compound; symmetry; functional; formation energy [eV per atom]
Ta2MnFe; Fm-3m; PET-OMat-S (machine-learned potential); -0.21